compound	symmetry	method	result
HfZrCu	Fmmm	DFT-r2SCAN	cell volume per atom 19 A^3/atom
Nb12WO33	C2	Meep, on r2SCAN with the gap of HSE06	extinction ratio of the wire-grid polarizer at 248 nm 16.0 dB; TM transmittance of the wire grid at 248 nm 54 %